* NaCeFe₄As₄ (space group P4/mmm): r²SCAN formation enthalpy -0.49 eV per atom
* Hf₃CN₂ (space group Immm): r²SCAN formation enthalpy -1.71 eV per atom
* Sc3InO6 (space group R3): r²SCAN formation enthalpy -3.31 eV per atom
* Zr₅N₄ (space group C2/m): r²SCAN formation enthalpy -1.75 eV per atom
* Mg₈Sc₁₅VO₃₂ (space group R-3m): PBE0 formation enthalpy -3.41 eV per atom
* Cd5Se4S (space group Imm2): r²SCAN+rVV10 formation enthalpy -0.73 eV per atom
* Ag₁₆Cu₈RuO₄(PO₄)₇ (space group P1): r²SCAN formation enthalpy -1.14 eV per atom
* KZnAs (space group P6₃/mmc): HSE formation enthalpy -0.55 eV per atom
* Sc3PS2 (space group Immm): r²SCAN formation enthalpy -2.02 eV per atom
* PdV₂O₆ (space group P-1): r²SCAN+U formation enthalpy -1.86 eV per atom
* CoC2N4H2 (space group Pnnm): r²SCAN+rVV10 formation enthalpy 0.03 eV per atom
* MgCoNi (space group Imma): r²SCAN formation enthalpy -0.07 eV per atom
* Cs₂HfF₆ (cesium hexafluorohafnate) (space group P-3m1): HSE formation enthalpy -3.58 eV per atom
* CdP₄ (cadmium tetraphosphide) (space group P2₁/c): GGA-PBEsol formation enthalpy -0.08 eV per atom
* KMo3Se3 (space group P63/m): r²SCAN formation enthalpy -0.84 eV per atom
* HfTiCu (space group P4/nmm): r²SCAN formation enthalpy -0.12 eV per atom